## LaZnAs (P3m1, #156), at the lattice parameters of LaAuAs
r2SCAN meta-GGA results
computed band gap: 0.00 eV

## Sr2CdO2ClBr (I4mm, #107)
PBEsol+D3 results
computed band gap: 1.08 eV

## Mn2Fe2HfZrSi4 (C222), +3.6% shear strain between [010] and [001]
HSE06 hybrid DFT results
computed band gap: 0.00 eV

## H3BOF4 (P-1, #2), at 3 GPa
DD-r2SCANH results
computed band gap: 14.87 eV